Simulation summary

formula & symmetry & case & method & remark & result \\
\hline
reactant adduct in the vapor-phase protolysis step Sc(NH₂)₂Cl + NH₃ → Sc(NH₂)₃ + HCl & - & singlet state & ωB97X-D3(BJ) & - & Sc–Cl separation for the bond that undergoes scission in the reaction 2.36 Å; scandium-chlorine bond order from Mayer analysis for the bond that the reaction breaks 0.90; H–N separation for the bond that undergoes scission in the reaction 1.02 Å; hydrogen-nitrogen bond order from Mayer analysis for the bond that the reaction breaks 0.96; Sc–N distance (bond formed in the reaction) 2.30 Å; Sc-N MBO (bond formed on reaction) 0.35 \\
the reaction Mo(CH2CHCH2)Cp(CO)2* + H* → Mo(CH2CHCH2)(CO)2* + CpH* on Mo(110) precovered with 11.4 H per nm² & - & 1.75 nm² cell & harmonic transition-state theory on optB88-vdW//rev-vdW-DF2 & the same calculation in rev-vdW-DF2 missed its lab check on clean surfaces' barriers; an adsorbed state may be short-lived; the barrier may be too high, as the path starts above the reactants' lowest state; only an estimate, as no saddle converged; may be too fast, as any rise to the separated fragments isn't counted & log10 of the forward rate constant in s⁻¹ at 200 °C, per site at unit coverages -15.3; log10 of the forward rate constant in s⁻¹ at 300 °C, per site at unit coverages -10.0; log10 of the forward rate constant in s⁻¹ at 400 °C, per site at unit coverages -6.3 \\
gaseous Ir(Me-amd)(CO) & - & name: carbonyl(N,N'-dimethylacetamidinato)iridium & G0W0@ωB97X-D3(BJ)//ωB97X-D3(BJ) & not checked against measurements & binding energy of occupied level 19, counted from the highest, with levels of like energy grouped 23.4 eV; binding energy of occupied level 20, counted from the highest, with levels of like energy grouped 24.2 eV; binding energy of occupied level 21, counted from the highest, with levels of like energy grouped 26.9 eV; binding energy of occupied level 22, counted from the highest, with levels of like energy grouped 29.6 eV; binding energy of occupied level 23, counted from the highest, with levels of like energy grouped 33.3 eV \\
ordered Mg₀.₂₅Zn₀.₇₅Se & #215 & Sr_Zn, ordered alloy, elemental reference states for all atomic chemical potentials & rev-vdW-DF2 with HSE06 band edges & not converged with the cell's size; not checked against measurements & ΔHf (EF = E_VBM + Eg/2) -1.25 eV; preferred defect charge q with the electron chemical potential at mid-gap 0.00 e \\
Ta & #229 & substitutional Cr on the Ta site at the 1/2⟨111⟩ edge dislocation, b = 1/2⟨111⟩, ξ ∥ ⟨112⟩, (110) glide plane, defect repeated periodically every 8.0 Å along the line & r2SCAN on PBEsol geometries & this method missed its lab check & defect–dislocation binding energy, positive for attraction 0.59 eV \\
a-In-Zn-O (cation ratio In:Zn = 1:3) & - & O atom (of a hydroxyl; neighbours Zn at 2.00 Å (which has 4 O), Zn at 2.01 Å (4 O), Zn at 2.07 Å (5 O); H at 0.968 Å; 0.97 Å from the defect) at an O vacancy holding two H (charge +2; as one H on metal and a hydroxyl; the missing O was bonded to 3 In and 1 Zn; nearest metals Zn at 1.7 Å, In at 2.0 Å, In at 2.6 Å, In at 3.0 Å and In at 3.6 Å) & HSE06 on r2SCAN geometries & such values missed their lab check; a learned potential made the glass & ¹⁷O NMR quadrupolar coupling parameter C_Q -6.41 MHz; electric field gradient asymmetry parameter 0.07 \\
SrO-terminated tetragonal SrTiO₃ (001), bare before modification, with 7.4 O/nm² substituted by 2 Cl each & - & reaction O(surface) + Cl2(g) → 2 Cl(surface) + 1/2 O2(g), 1.21 nm² surface cell & rev-vdW-DF2//r2SCAN+rVV10 & not checked against measurements; a rebuilt layer, which a real surface needn't reach & mean reaction energy between zero coverage and this coverage -1.21 eV \\
Ta₂N & #162 & Br hopping between interstitial positions, (001) in-plane, fastest direction overall, Br₂ gas at 1 bar, extrapolated from infinite dilution assuming no compound forms & r2SCAN+rVV10 + harmonic transition-state theory on rescaled r2SCAN geometries and vibrations & not checked against measurements; the lowest interstitial has a host atom off its site, which may take a high barrier to reach; in the undisturbed crystal it would dissolve less, bind to vacancies more strongly and perhaps move faster; the small cell strains the interstitial, raising its energy; the small cell strains the saddle, raising its energy; reaching this path from the most stable site may cost more & base-10 logarithm of the permeability in atoms per meter per second at 100 °C -93.2; base-10 logarithm of the permeability in atoms per meter per second at 400 °C -44.4; base-10 logarithm of the permeability in atoms per meter per second at 800 °C -21.7 \\
unsupported (001) nanosheet comprising 6 cationic layers of orthorhombic Pca21-ZrO₂ & - & polar axis: c, cell area: 27 Å², HCl uptake: 2 per face per cell, face labels: as-cut polarization & LDA on r2SCAN+rVV10 geometries & not checked against measurements; the film left that phase as it relaxed, and what it became depends on the search; rough, as the bare film leaves this phase & ΔE_ads per HCl vs. the bare slab (exothermic if negative) -1.823 eV \\
transition state of the gas-phase protolysis Ti(N(CH3)2)2Cl2 + N2H4 → Ti(N(CH3)2)2(NH2NH)Cl + HCl & - & step 1 of the 2-step singlet mechanism & ωB97X-D3(BJ) & - & Ti–Cl separation for the bond that undergoes scission in the reaction 3.57 Å; titanium-chlorine bond order from Mayer analysis for the bond that the reaction breaks 0.11; H–N separation for the bond that undergoes scission in the reaction 1.04 Å; hydrogen-nitrogen bond order from Mayer analysis for the bond that the reaction breaks 0.84; Ti–N distance (bond formed in the reaction) 2.11 Å; Ti-N MBO (bond formed on reaction) 0.97 \\
GaN(101̄0) with NH₂ and H coadsorbed on all surface Ga and N sites, respectively (one per site) & - & reaction N-H* + WF6 → N-WF5* + HF (first ligand exchange), 0.99 nm² supercell & HSE06-D3(BJ)//r2SCAN+rVV10 & r2SCAN+rVV10 missed its lab check on barriers; other bonds change too & reaction barrier with respect to the adsorbed initial state 0.92 eV; ΔETS (vs. separated reactants) -0.69 eV; reverse energy barrier from the product state before desorption 1.28 eV \\
reaction Co(iPr-amd)2(g) + SiH3N(CH3)2(g) → CoSi(s) + CH3NCH2(g) + 4 CH3CCH(g) + 2 CH3CN(g) + 8 H2(g) + N2(g) & - & iPr-amd: N,N'-diisopropylacetamidinate & RPBE//rev-vdW-DF2 & this method missed its lab check, putting depositions too far uphill & electronic energy of reaction 10.10 eV; ΔG at 200 °C with each gas at 1 bar -1.87 eV; ΔG at 300 °C with each gas at 1 bar -3.91 eV; ΔG at 400 °C with each gas at 1 bar -5.97 eV \\
Si & #227 & Mo_Si at the extrinsic Frank partial, Burgers vector 1/3⟨111⟩, line along ⟨110⟩, fault plane (111), core structure: 5/7 ring, with every atom fourfold, one defect per 15.4 Å of line & dielectric-dependent r2SCAN hybrid on r2SCAN geometries & the same calculation in r2SCAN missed its lab check & defect–dislocation binding energy for q = 0, positive for attraction 1.38 eV \\
porous organosilicate glass (SiCOH) with a CH3:Si ratio of 2:3 (Si₂₇C₁₈O₄₅H₅₄ model) & - & reaction Si-CH3 + H2S → Si-SH + CH4 of one molecule with one Si-CH3 bond, at the saddle point for cleavage of one 1.84 Å bond selected for a low-lying TS, attacked Si coordinated to 3 O and 1 C, departing C to 3 H and 1 Si at 111°, 111° and 111° relative to that bond & r2SCAN+rVV10 & the glass is a bond-switching model & wavenumber of the imaginary mode with the remaining glass immobilised 603 cm^-1; distance between the attacked Si and the leaving C 2.18 Å; Si···S separation of the attacked centre and the guest molecule's S 2.61 Å; separation of the migrating hydrogen from the molecule-derived sulfur 1.85 Å; distance of the transferred hydrogen atom from the leaving carbon atom 1.27 Å \\
In substituting for Hf near the a-HfO₂/a-InGaZnO₄ interface & - & layer: amorphous HfO₂, distance from interface 1: 0.4 Å, bonded atoms: 6 O & HISS & one site in one model; includes a wider rearrangement of the stack; involves a charge at which the stack's own anions bond to each other; not converged with the cell's size; the same calculation in HSE06 missed its lab check & (+1/-1) charge transition level above the VBM of amorphous InGaZnO₄ 2.04 eV \\
amorphous mixed oxide of indium, gallium and zinc in the atomic proportions 5:1:6 & - & Zn atom (neighbours O at 1.90, 1.98 and 2.00 Å; nearest metal Zn at 2.80 Å; 1.89 Å from the defect) with the most spin in its sphere at an O vacancy with one H 2.7 Å away (charge 0; as H on metal; the missing O was bonded to 1 In and 3 Zn; the metals nearest to the vacant site are Zn at 1.9 Å, Zn at 2.0 Å, In at 2.2 Å, Zn at 2.2 Å and Zn at 3.1 Å) & r²SCAN & not checked against measurements; a learned potential made the glass; it may ionize in a larger cell; the isotropic part lacks core polarization; this form is never the stable one in HSE06 & isotropic part of the ⁶⁷Zn hyperfine interaction 249 MHz; ⁶⁷Zn hyperfine tensor eigenvalue closest to zero 240 MHz; intermediate-magnitude principal value of the ⁶⁷Zn hyperfine tensor 242 MHz; principal value of A(⁶⁷Zn) with the largest magnitude 265 MHz \\
bixbyite Y₂O₃ & - & (Zr_Y–Oᵢ) defect complex, charge -2, C1 symmetry, local vibrational mode: the 2nd highest of 2 & r²SCAN & its lab check passed, but had no case like this; may lie within the host's longitudinal optical band & harmonic vibrational frequency 629 cm^-1; harmonic wavenumber after ¹⁶O → ¹⁸O isotopic substitution of the defect's oxygen 627 cm^-1 \\
amorphous In-Ga oxide (In:Ga = 1:1) & - & O atom (bonded to 2 In and 1 Ga; 4.00 Å from the defect) at interstitial H (charge -1; as a hydroxyl; nearest metals In at 2.5 Å, In at 2.5 Å, In at 2.6 Å, In at 2.8 Å and Ga at 3.0 Å) & r²SCAN & such values missed their lab check; a learned potential made the glass; metals trap two of the electrons, and in HSE06 such forms are almost never as stable as charge +1; includes a lasting rearrangement of the glass & ¹⁷O NMR quadrupolar coupling parameter C_Q 5.80 MHz; electric field gradient asymmetry parameter 0.25 \\
ZrC & #225 & B hopping between interstitial positions & PBEsol + harmonic transition-state theory on rescaled r2SCAN geometries and vibrations & not checked against measurements; most of the impurity would be trapped at vacancies, so a measured diffusivity would be lower & log10 of the diffusion coefficient in m²/s at 100 °C -15.8; log10 of the diffusion coefficient in m²/s at 400 °C -11.8; log10 of the diffusion coefficient in m²/s at 800 °C -10.0; diffusion Ea (local Arrhenius slope, 400 °C) 0.66 eV; log₁₀ of the diffusivity prefactor in m²/s at 400 °C -6.9 \\
A-La₂O₃ & - & Sc_La, charge +1, spin 1/2, about Cs symmetry, nucleus: Sc with 4 O at 1.99 to 2.02 Å, part of the defect, 3.15 Å from the atom with the most spin & DD-PBE0 on HSE06 geometries & transition-metal guests' couplings missed their lab check & ⁴⁵Sc isotropic hfc constant -8.44 MHz; axial anisotropic part b of the scandium-45 hyperfine tensor (A∥ = a + 2b) -0.43 MHz \\
amorphous mixed oxide of indium, gallium and zinc in the atomic proportions 10:1:1 & - & O atom (bonded to 4 In; 3.42 Å from the defect) at interstitial H (charge -1; as a hydroxyl; nearest metals In at 2.6 Å, In at 2.6 Å, In at 2.7 Å, In at 2.8 Å and In at 3.1 Å) & r²SCAN & not checked against measurements; a learned potential made the glass; it may ionize in a larger cell; metals trap two of the electrons, and in HSE06 such forms are almost never as stable as charge +1; without the cell's charged background, about 0.2 eV higher per unit of positive charge; with the core hole its sign may differ & initial-state O 1s core-level binding energy shift relative to the O average in the defect-free film -0.01 eV; ΔEB(O 1s, initial state) with respect to the same site in the defect-free cell 0.33 eV \\
OH on As's site in free-standing monolayer arsenene (buckled honeycomb) & - & - & r2SCAN+rVV10 & depends on the cell's size; not checked against measurements & formation energy when neutral (from O2 gas, H2 gas and solid As) -0.81 eV; neutral-defect formation energy (μ_As from the host monolayer, other species from elemental references) -0.72 eV \\
amorphous phase of La₂Si₂O₇ & - & reaction Si-O + NH3 → Si-NH2 + H-O of one molecule with one Si-O bond, at the bond with the lowest-energy activated complex found & PBE0-D3(BJ) on r2SCAN+rVV10 geometries & barely checked against measurements; a learned potential made the glass; probably about 0.2 eV too low, to judge by coupled cluster on molecules; the search is unsure in glasses with a metal; includes the molecule's move from another atom, where it may react more easily & transition-state energy above the molecule's lowest state beside the bond 0.94 eV \\
diamond(111), with one H on each top C atom & - & N atom (in C6H18HfN3; bonded to 2 C and Hf; one of 3 alike) of the adsorbed product of the step C-H* + Hf(NMe2)4 → C-Hf(NMe2)3* + HNMe2, coverage 1.14 per nm² & r2SCAN on r2SCAN+rVV10 geometries & the product may have lower forms & ground-state partial charge on N from Bader analysis -1.30 e; net Bader charge of the core-ionized nitrogen atom, core-hole charge included -1.20 e; screening electrons gained by the adsorbate with the core hole (Bader count, which overstates charge transfer) 0.20 \\
B4 ZnO & - & (F_O–Na_Zn) defect complex, q = 0, point group Cs & RPBE at r2SCAN's lattice & - & mean Na–O distance (defect Na to 3 O neighbours) 2.154 Å; mean F–Zn distance (defect F to 3 Zn neighbours) 2.114 Å \\
N vacancy with added O near the interface of Si₃N₄ on the polar faces of Al₀.₂₅Ga₀.₇₅N & - & 1.4 Å inside the a-Si₃N₄ layer, measured from interface 2 with the N-face (0001̄) of Al₀.₂₅Ga₀.₇₅N & HISS & one site in one model; a metastable level in HSE06; the same calculation in HSE06 missed its lab check & thermodynamic charge-state transition energy (+1/0) from the valence band top of Al₀.₂₅Ga₀.₇₅N 4.24 eV; thermodynamic charge-state transition energy (0/-1) from the valence band top of Al₀.₂₅Ga₀.₇₅N 2.94 eV \\
gas-phase ion-pair formation e⁻ + Sb(NMe2) → Sb⁻ + NMe2⁺ (rearranged) + e⁻ & - & - & ωB97M-V//ωB97X-D3(BJ) & not checked against measurements; a ground state's spin is unsure & Eth (thermochemical, 0 K) 6.56 eV \\
amorphous mixed oxide of indium, gallium and zinc in the atomic proportions 3:2:1 & - & O atom (bonded to 2 In and 2 Ga; to 2 In and 1 Ga without the defect; 3.30 Å from the defect) at an O vacancy holding one H (charge -1; as H on metal; the missing O was bonded to 2 In and 1 Ga; nearest metals In at 1.9 Å, In at 2.1 Å, Ga at 2.4 Å, Ga at 3.3 Å and Ga at 3.4 Å) & r²SCAN & such values missed their lab check; a learned potential made the glass; it may ionize in a larger cell; metals trap two of the electrons, and in HSE06 such forms are almost never as stable as charge +1 & ¹⁷O NMR quadrupolar coupling parameter C_Q -2.66 MHz; electric field gradient asymmetry parameter 0.66 \\
amorphous mixed oxide of indium, gallium and zinc in the atomic proportions 1:1:4 & - & O atom (bonded to 1 In, 1 Ga and 1 Zn at 1.81 to 2.06 Å), melt-quench model no. 5, without defects & r2SCAN with semicore states & such values missed their lab check; a learned potential made the glass & ¹⁷O NMR quadrupolar coupling parameter C_Q 4.93 MHz \\
baddeleyite-type HfO₂ & - & (C_O–Nb_Hf) defect complex, charge-state-specific ground-state geometry & DD-r2SCAN & the supercell may bias an open shell's anisotropy; not checked against measurements & ∂E^f/∂ε_biax, (001) plane, tensile ε > 0, q = -2, EF = VBM -116 meV/%; strain derivative of the defect formation energy under uniaxial tension along [100], charge state -2, Fermi level at the VBM -131 meV/% \\
short-circuited Pt(111)/wurtzite Al₀.₆₇Sc₀.₃₃N(0001)/Pt(111) capacitor & - & 8 cation planes thick, ordered alloy with zigzag chains of the rarer cation, fcc Pt strained to fit the film, abrupt single-domain model, polarized from bottom to top, with one added H atom in the layer of cation plane 7 from the bottom, one per 55 Å², neutral cell & PBEsol with a finer k-mesh on r2SCAN+rVV10 geometries & not checked against measurements & defect formation energy of the additional H, from H₂ at 0 K, without corrections 0.13 eV \\
MgF₂(110) facet & - & ligand transfer F* + HCOOH → HCOO* + HF, which hands HCOO to a top Mg atom (originally bonded to 5 F), 1.58 nm² surface cell & r2SCAN+rVV10 & - & ΔZPE of activation from the adsorbed state -0.03 eV; ZPE correction to the transition-state energy (vs. separated reactants) 0.03 eV; ΔZPE_ads (before reaction) 0.06 eV; difference in zero-point vibrational energy between the separated products and the separated reactants -0.06 eV \\